Computed values

Within r2SCAN, a (11-20) slab of Mg-Pd-In compound Mg2Pd4In3 (P-3m1) (9.1 Å thick layer) is found to have a mean distance to the closest neighbouring atom of 2.687 Å, a height difference between the highest and lowest nuclei in the film of 7.634 Å and a shortest interatomic distance of 2.619 Å.

The (010) surface of Hf3Ti2TaN6 (C2/m) (14.0 Å film) was studied in r2SCAN, where its mean distance to the closest neighbouring atom equals 2.129 Å, its height difference between the highest and lowest nuclei in the film equals 12.42 Å and its shortest interatomic distance equals 2.014 Å.

A (100) slab of sodium cobalt nickel oxide NaCoNi2O6 (C2/m) (9.3 Å thick layer) was studied in r2SCAN, where its mean distance to the closest neighbouring atom equals 1.880 Å, its height difference between the highest and lowest nuclei in the film equals 8.964 Å and its shortest interatomic distance equals 1.765 Å.

The (110) surface of Pt2Ni3 (I4/mmm) (7.6 Å film) was studied in r2SCAN, where its mean distance to the closest neighbouring atom equals 2.438 Å, its height difference between the highest and lowest nuclei in the film equals 5.767 Å and its shortest interatomic distance equals 2.337 Å.

Within r2SCAN, a (100) slab of barium silver oxide Ba2AgO4 (I4/mmm) (10.3 Å thick layer) is found to have a mean distance to the closest neighbouring atom of 2.205 Å, a height difference between the highest and lowest nuclei in the film of 8.394 Å and a shortest interatomic distance of 2.022 Å.

The (0001) surface of hcp Hf (P63/mmc) (7.5 Å film) was studied in r2SCAN, where its mean distance to the closest neighbouring atom equals 3.043 Å, its height difference between the highest and lowest nuclei in the film equals 4.840 Å and its shortest interatomic distance equals 3.043 Å.

Within PBEsol, a (100) film of PdCuGa (about 8 Å thick, with Ag for the outermost Cu) is found to have a mean distance to the closest neighbouring atom of 2.563 Å, a vertical distance between the top and bottom atoms of 7.058 Å and a distance from a substituted site to the nearest host atom in the film of 2.686 Å.

Within PBEsol, a (100) film of MnAu3 (about 8 Å thick, with Ag for the outermost Au) is found to have a mean distance to the closest neighbouring atom of 2.765 Å, a vertical distance between the top and bottom atoms of 6.067 Å and a distance from a substituted site to the nearest host atom in the film of 2.816 Å.

A 2D form of Bi2Sb2Se3Te3 (P2/m) (layer number N = 1) was studied in HSE06+D3, where its mean distance to the closest neighbouring atom equals 2.898 Å, its vertical distance between the top and bottom atoms equals 7.629 Å, its unit-cell edge length a equals 4.177 Å and its length of lattice vector b equals 7.221 Å.

Within r2SCAN, a (100) slab of Ta-Ni compound Ta8Ni (I4/mmm) (9.5 Å thick layer) is found to have a mean distance to the closest neighbouring atom of 2.703 Å, a height difference between the highest and lowest nuclei in the film of 7.759 Å and a shortest interatomic distance of 2.595 Å.

Within HSE06, the (110) surface of Ca2Nb2O7 (C2/m) (5.5 Å film) is found to have a mean distance to the closest neighbouring atom of 1.912 Å, a height difference between the highest and lowest nuclei in the film of 4.540 Å and a shortest interatomic distance of 1.811 Å.

A (010) slab of copper tin arsenide CuSn2As3 (Cc) (18.7 Å thick layer) was studied in r2SCAN, where its mean distance to the closest neighbouring atom equals 2.448 Å, its height difference between the highest and lowest nuclei in the film equals 17.09 Å and its shortest interatomic distance equals 2.341 Å.

Within r2SCAN, a (010) slab of Ti-Ta-Al compound Ti2TaAl3 (Cmmm) (5.9 Å thick layer) is found to have a mean distance to the closest neighbouring atom of 2.795 Å, a height difference between the highest and lowest nuclei in the film of 3.960 Å and a shortest interatomic distance of 2.781 Å.

Within r2SCAN, a (010) slab of beryllium mercury telluride BeHg5Te6 (Cm) (6.7 Å thick layer) is found to have a mean distance to the closest neighbouring atom of 2.661 Å, a height difference between the highest and lowest nuclei in the film of 5.148 Å and a shortest interatomic distance of 2.465 Å.

Within PBEsol, a (110) slab of Ti-Fe-Al compound TiFe3Al2 (P4/mmm) (12.2 Å thick layer) is found to have a mean distance to the closest neighbouring atom of 2.447 Å, a height difference between the highest and lowest nuclei in the film of 10.68 Å and a shortest interatomic distance of 2.396 Å.

Within r2SCAN, a (100)-oriented B5P2AsSb2 surface (C2) (15.3 Å thick layer) is found to have a mean distance to the closest neighbouring atom of 2.040 Å, a height difference between the highest and lowest nuclei in the film of 15.09 Å and a shortest interatomic distance of 1.864 Å.

The (100) surface of NiAgCu5 (I4mm) (3.9 Å film) was studied in PBEsol, where its mean distance to the closest neighbouring atom equals 2.429 Å, its height difference between the highest and lowest nuclei in the film equals 3.126 Å and its shortest interatomic distance equals 2.227 Å.

Within r2SCAN, a (111) slab of yttrium aluminum carbide Y6Al2C (Fm-3m) (16.6 Å thick layer) is found to have a mean distance to the closest neighbouring atom of 2.609 Å, a height difference between the highest and lowest nuclei in the film of 14.15 Å and a shortest interatomic distance of 2.366 Å.

The (100) surface of BaPd2P4 (I4/mmm) (10.2 Å film) was studied in r2SCAN, where its mean distance to the closest neighbouring atom equals 2.387 Å, its height difference between the highest and lowest nuclei in the film equals 10.06 Å and its shortest interatomic distance equals 2.175 Å.

Within r2SCAN, the (100) surface of Mg2PtAg3O6 (C2/m) (7.6 Å film) is found to have a mean distance to the closest neighbouring atom of 1.996 Å, a height difference between the highest and lowest nuclei in the film of 6.152 Å and a shortest interatomic distance of 1.940 Å.

Within r2SCAN, the (110) surface of MgAgBi (F-43m) (16.4 Å film) is found to have a mean distance to the closest neighbouring atom of 2.823 Å, a height difference between the highest and lowest nuclei in the film of 14.66 Å and a shortest interatomic distance of 2.674 Å.

Within r2SCAN, the (010) surface of W2GeSi3 (P21/m) (9.1 Å film) is found to have a mean distance to the closest neighbouring atom of 2.523 Å, a height difference between the highest and lowest nuclei in the film of 7.341 Å and a shortest interatomic distance of 2.480 Å.

Within PBEsol, a (010)-oriented Ge3Se2Te surface (P21/m) (10.1 Å thick layer) is found to have a mean distance to the closest neighbouring atom of 2.576 Å, a height difference between the highest and lowest nuclei in the film of 8.072 Å and a shortest interatomic distance of 2.391 Å.

Within r2SCAN, the (110) surface of CeSi2 (I41/amd) (7.1 Å film) is found to have a mean distance to the closest neighbouring atom of 2.588 Å, a height difference between the highest and lowest nuclei in the film of 5.815 Å and a shortest interatomic distance of 2.321 Å.